HSE gives cubic Hg3Se2Cl2 (No. 199) (lattice fixed to that of Hg3Te2Cl2) a mean distance to the nearest neighbour of 2.692 Å and a mean distance from the Se site to its 3 nearest neighbours of 2.533 Å.
r²SCAN gives Cu2Zn3O5 (R3m) (on the lattice of Cd2Zn3O5) a mean distance to the nearest neighbour of 2.010 Å and a mean distance from the Cu site to its 4 nearest neighbours of 2.071 Å.
r²SCAN gives hexagonal SrHgO2 (No. 194) (remark: doubtful: two programs disagree under PBEsol) a mean distance to the nearest neighbour of 2.104 Å.
HSE gives SrCaSc4O8 (F-43m) (+2.25% biaxial strain in the (110) plane, other dimensions held) a mean distance to the nearest neighbour of 2.175 Å, a shortest distance from Sr to its first shell of neighbours of 2.339 Å and a longest distance from Sr to its first shell of neighbours of 2.350 Å.
r²SCAN gives B2 RuAl (uniaxial ε_[111] = -4.5%, ε⊥ = 0) a mean distance to the nearest neighbour of 2.466 Å, a shortest distance from Al to its first shell of neighbours of 2.466 Å and a longest distance from Al to its first shell of neighbours of 2.570 Å.
r²SCAN predicts that cubic PdRhIn2 (No. 225) (lattice fixed to that of PdNiIn2) has a mean distance to the nearest neighbour of 2.770 Å and a mean distance from the Rh site to its 8 nearest neighbours of 2.770 Å.
GGA-PBEsol predicts that tetragonal AgSb3 (No. 123) (lattice fixed to that of AgIn3) has a mean distance to the nearest neighbour of 3.037 Å and a mean distance from the Sb site to its 12 nearest neighbours of 3.215 Å.
r²SCAN gives orthorhombic Ba2CuO3 (No. 71) (+1.5% biaxial strain in (001), no Poisson relaxation) a mean distance to the nearest neighbour of 2.205 Å, a shortest distance from O to its first shell of neighbours of 1.912 Å and a longest distance from O to its first shell of neighbours of 2.089 Å.
r²SCAN predicts that InGaB2N4 (I-42m) (+1.6% biaxial strain in the (110) plane, other dimensions held) has a mean distance to the nearest neighbour of 1.765 Å, a shortest distance from Ga to its first shell of neighbours of 1.957 Å and a longest distance from Ga to its first shell of neighbours of 1.967 Å.
r²SCAN gives tetragonal IrPt4 (No. 87) (uniaxial ε_[110] = +2%, ε⊥ = 0) a mean distance to the nearest neighbour of 2.761 Å, a shortest distance from Pt to its first shell of neighbours of 2.759 Å and a longest distance from Pt to its first shell of neighbours of 2.855 Å.
r²SCAN predicts that Cs3TaS4 (I-43m) (on the lattice of Tl3TaS4) has a mean distance to the nearest neighbour of 2.602 Å and a mean distance from the Cs site to its 4 nearest neighbours of 3.163 Å.
r²SCAN gives cubic Cs2Se (No. 225) (lattice fixed to that of Cs2S) a mean distance to the nearest neighbour of 3.537 Å and a mean distance from the Se site to its 8 nearest neighbours of 3.537 Å.